Simulation summary

| Formula | Symmetry | System | Theory | Remark | Result |
|---|---|---|---|---|---|
| gas-phase reaction MnCp(CO)2(py) → MnCp(CO)2 + pyridine | - | py: pyridine | a collision-limit estimate on ωB97M(2)//PBE0-D3(BJ) | not checked against measurements; far from the other functionals; a ground state's spin is unsure | log10 k_∞ (s⁻¹), upper bound, 200 °C -3.7; log10 k_∞ (s⁻¹), upper bound, 300 °C 0.5; log10 k_∞ (s⁻¹), upper bound, 400 °C 3.5 |
| theta-TaN | P-6m2 | Sn on Ta's site | r2SCAN | not checked against measurements | relaxation volume ΔV_rel 4.5 Å³; dE_f/dε for biaxial strain in the (001) plane, tension positive -81 meV/%; slope of defect formation energy vs. axial tensile strain, uniaxial stress in the [100] direction -29 meV/% |